Compound & Space group & Case & Theory & Remark & Distance from the Mn atom to its nearest neighbour, Se (charge +1) [Å] & Displacement of the Mn atom from the lattice site (charge +1) [Å] & Distance from the Mn atom to its nearest neighbour, Se (charge 0) [Å] & Displacement of the Mn atom from the lattice site (charge 0) [Å] & Distance from the Mn atom to its nearest neighbour, Se (charge -1) [Å] & Displacement of the Mn atom from the lattice site (charge -1) [Å] \\
\hline
monoclinic As2Se3 & P21/c & Mn on As's site, on the 4e site with 3 Se neighbours at a mean 2.42 Å & hybrid DFT (HSE06) & this charge state isn't settled & 2.44 & 0.45 & 2.49 & 0.38 & 2.52 & 0.34 \\